Calculated properties

| compound | symmetry | system | method | cleavage energy [J/m2] |
|---|---|---|---|---|
| ZrHf3S8 | R-3m | nanosheet, 2 layers | LDA | 0.2 |
| scandium(I) chloride (ScCl) | R-3m | nanosheet, 2 layers | r2SCAN+D3(BJ) | 0.3 |